Computed values

r2SCAN+U gives WCrYO$_6$ in #163 a site-resolved magnetic moment (Cr) of 2.42 μB.